OFR2 run on LaIrIn2 (space group Cmcm) finished: formation energy = -0.67 eV atom⁻¹
HSE run on FeRhF6 (space group R-3) (remark: doubtful) finished: average electron effective mass = 1.27 m₀
r²SCAN run on KSbTe2 (space group R3m) finished: density ρ = 4.790 g/cc, mean NN distance = 3.213 angstrom, cell parameter a = 4.464 angstrom, unit-cell parameter c = 25.07 angstrom, average distance from the K site to its 6 nearest neighbors = 3.557 angstrom
GGA-PBEsol run on Ti2IrAg (space group P4/mmm) finished: DOS near EF (about ±0.2 eV) = 0.989 states/eV per atom, ⟨vF⟩ = 2.981 10⁵ m/s, C11 = 306.9 GPa, C12 = 97.24 GPa, C13 = 151.1 GPa, C33 = 272.4 GPa
PET-MAD-S 1.6+D3(BJ) (machine-learned potential) run on ordered Ga0.5Al0.5P (space group P21/m) finished: direction-averaged lattice contribution to the thermal conductivity at 300 K = 42.21 W/mK, direction-averaged lattice contribution to the thermal conductivity at 300 K with every element isotopically pure = 43.47 W/mK
r2SCAN+D3(BJ) run on CdIn2TeSSe2 (space group P1) finished: hole effective mass mh* harmonically averaged over directions = 0.320 m₀, ΔE_mix vs. C2 CdIn2S2Se2 and C2 CdIn2Te2Se2 = 3.805 meV/atom
GGA-PBEsol run on Fr2Cs3HBr4 (space group Cm) finished: V/N = 45.0 Å³/atom
HSEsol+SOC run on WPt2Ni (space group Pmmm) finished: computed bandgap = 0.00 eV
GGA-PBEsol run on La2Co2O3S2 (space group I4/mmm) (remark: not the ground state) finished: DOS near EF (about ±0.2 eV) = 0.623 states/eV per atom, spin polarisation in the vicinity of the Fermi level = -32.55 %, VRH shear modulus G = 40.60 GPa, Hill Young's modulus EH = 105.3 GPa, C11 = 188.7 GPa, C12 = 79.29 GPa
AM05 run on TiAu4Zn3 (space group P4/mmm) finished: V/N = 15.6 Å³/atom
rev-vdW-DF2 run on Sc4Rh4Te3S (space group P-43m) (remark: doubtful: it includes the strain energy of another functional's geometry) finished: ΔE_mix vs. F-43m ScRhTe and F-43m ScRhS = 37.88 meV/atom
GGA-PBEsol run on Ta3MoN2 (space group P3m1) finished: cell parameter a = 3.072 angstrom, unit-cell parameter c = 9.488 angstrom, density ρ = 14.28 g/cc, mean NN distance = 2.138 angstrom